Simulation summary

Cd3ZnTe4 (P-43m) was studied in r2SCAN+rVV10, where its energy to create one tellurium vacancy on a crystal facet equals 1.60 eV.
Al2GeSiTe2 (#164) (element: Te) was studied in r2SCAN+D4, where its energy to create one tellurium vacancy on a crystal facet equals 3.23 eV.